Task: estimate the DFT-r2SCAN result for As_i in ζ-niobium(V) oxide.
Answer: Bader charge on As for defect charge state q = +5 2.92 e, Bader charge on As for defect charge state q = +3 1.91 e and Bader charge on As for defect charge state q = -1 0.42 e

Q: What does DFT-r2SCAN give for As_Ti in cubic STO?
A: The Bader charge on As for defect charge state q = +1 is 2.89 e.

Task: estimate the DFT-r2SCAN result for interstitial As in diamond-cubic Ge [Fd-3m].
Answer: Bader charge on As for defect charge state q = +1 -0.34 e, Bader charge on As for defect charge state q = 0 -0.40 e and Bader charge on As for defect charge state q = -1 -0.55 e

Task: estimate the r²SCAN+rVV10 result for As_Te in zinc telluride.
Answer: Bader charge on As for defect charge state q = -1 -0.79 e

Task: estimate the DFT-r2SCAN result for As on O's site in ferroelectric LiTaO3 [R3c].
Answer: Bader charge on As for defect charge state q = +3 0.91 e, Bader charge on As for defect charge state q = +1 -0.27 e and Bader charge on As for defect charge state q = -1 -1.19 e

Task: estimate the r²SCAN+rVV10 result for interstitial As in AlSb [F-43m].
Answer: Bader charge on As for defect charge state q = +1 -0.82 e, Bader charge on As for defect charge state q = 0 -1.37 e and Bader charge on As for defect charge state q = -1 -1.53 e

Q: What does DFT-r2SCAN give for As_N in indium nitride?
A: The Bader charge on As for defect charge state q = +1 is -0.87 e and the Bader charge on As for defect charge state q = 0 is -1.01 e.

Q: What does DFT-r2SCAN give for As_i in gallium phosphide (remark: the guest may have taken a host atom's site)?
A: The Bader charge on As for defect charge state q = +2 is -0.60 e and the Bader charge on As for defect charge state q = +1 is -0.60 e.

Task: estimate the DFT-r2SCAN result for As_N in ordered In0.125Al0.875N [Cm] (atomically ordered alloy, substitution at the 2a Wyckoff site, 4 neighbouring Al atoms, average site–Al distance 1.94 Å).
Answer: Bader charge on As for defect charge state q = +6 1.31 e, Bader charge on As for defect charge state q = +1 -1.72 e and Bader charge on As for defect charge state q = 0 -2.28 e

Q: What does DFT-r2SCAN give for As_Ge in α-quartz germania [P3121]?
A: The Bader charge on As for defect charge state q = +1 is 2.91 e and the Bader charge on As for defect charge state q = -1 is 1.91 e.

Q: What does r²SCAN+rVV10 give for As on Te's site in rhombohedral Bi2Te3 [R-3m] (on the 6c site with 3 Bi + 2 Te neighbours at a mean 3.36 Å)?
A: The Bader charge on As for defect charge state q = -1 is -0.49 e.

Task: estimate the DFT-r2SCAN result for As_C in silicon carbodiimide nitride [Aea2].
Answer: Bader charge on As for defect charge state q = -1 1.33 e